polar orthorhombic ZrO<sub>2</sub> (space group 29) with cation-site Be at 3.12% and compensating O vacancies on 1.56% of the O sublattice, (001) film at 0% biaxial strain, one quasi-random Zr31BeO63 cell, uniform polarization reversal with the polar and spacer layers swapping roles by PBEsol (remark: the same calculation in r2SCAN+rVV10 missed its lab check; real films switch at far lower fields) -> E<sub>c</sub> (intrinsic, max. path slope, forward) 6.8 MV/cm, intrinsic E<sub>c</sub> from the steepest slope of the path (backward) 8.0 MV/cm
the reaction cyclo[C(CC)CCHCHCH]* → CCHCHCHCCC* on Al/Ru-terminated RuAl(110) by r2SCAN+rVV10//rev-vdW-DF2 (remark: not checked against measurements; the slab's lower magnetic state isn't used) -> surface reaction energy ΔE, each adsorbate in its own cell 0.25 eV
amorphous In-Zn oxide (In:Zn = 1:5), O atom (neighbours Zn at 1.99 Å (which has 3 O), Zn at 2.09 Å (5 O), Zn at 2.17 Å (4 O), Zn at 2.21 Å (4 O), In at 2.23 Å (6 O); 2.63 Å from the defect) at an O vacancy holding one H (charge +1; as H on metal; the missing O was bonded to 4 Zn; nearest metals Zn at 1.9 Å, Zn at 1.9 Å, Zn at 2.1 Å, Zn at 2.6 Å and Zn at 3.2 Å) by HSE06 ΔSCF on r2SCAN geometries (remark: not checked against measurements; a learned potential made the glass; without the cell's charged background, about 0.2 eV higher per unit of positive charge) -> core-electron binding energy shift ΔCEBE of O 1s from the O mean in the defect-free film -0.02 eV
amorphous GaZnO_x (Ga/Zn = 1/1), O atom (bonded to 3 Ga at 1.82 to 1.86 Å), defect-free, quenched sample 7 by r2SCAN (remark: such values missed their lab check; a learned potential made the glass) -> ¹⁷O quadrupole coupling constant (C_Q) 5.39 MHz, η<sub>Q</sub> 0.62
bare a-Al<sub>2</sub>O<sub>3</sub>, reaction AlCl3* + CO(g) → AlCl3(CO)* at a top Al atom (originally bonded to 3 O), 1.11 nm² cell by ωB97M-V//r2SCAN+rVV10 (remark: not checked against measurements; a state may be metastable; one patch of a glass that a learned potential made) -> reaction energy of the ligand uptake step -0.08 eV
dimerized Si(100)-(2×1) with one terminal Si-Cl bond per dimer atom, etch step Cl(g) → Cl (on the site's own Si), with the surface's Ge-Si parted (the first reaction of Cl• near the Si-Si back bond of (*Ge)(*Si)SiCl2; once the site has reacted with 1 Cl2; Ge in place of one of the site's Si neighbours), 1.18 nm² cell by HSE06-D3(BJ)//r2SCAN+rVV10 with a ωB97M-V cluster correction (remark: not checked against measurements; includes the strain of a crowded layer; without the halogen atom's spin-orbit coupling) -> pre-reaction adsorption energy (negative = favorable) -0.19 eV, energy of reaction (infinitely separated reactants to product) -2.74 eV
the reaction Cu(P(CH3)3)(acac)* → Cu(CH3C(O)CHC(CH2)O)(P(CH3)3)* + H* on Al-terminated θ-CuAl2(001) precovered with 1.6 acac per nm², 1.83 nm² cell, acac: acetylacetonate by RPBE//rev-vdW-DF2 (remark: the surface itself rearranges; any barrier to entering the layer is left out) -> saddle-point energy with respect to the gaseous reactant 0.72 eV
wurtzite AlN (P6<sub>3</sub>mc), Ir<sub>Al</sub>, charge -1, spin 3/2, about C3v symmetry, nucleus: N with 3 Al at 1.84 Å and 1 Ir at 2.10 Å, 2.1 Å from the atom with the most spin by PBEsol on HSE06 geometries -> ¹⁴N isotropic hyperfine coupling constant 2.07 MHz, axial part b of the ¹⁴N hyperfine interaction (A∥ = a<sub>iso</sub> + 2b) 0.88 MHz, ¹⁴N nuclear quadrupole coupling constant 1.85 MHz, site spin magnetisation (Voronoi-cell integration) 0.172 electrons